HSE06 run on Au3Ag2Sn3(11-20) slab (space group No. 193), 8.2-Å-thick slab (remark: doubtful: the cells may differ in a second way, such as a distortion that only some of them made, so their differences needn't come from the stated change) finished: WF = 4.53 eV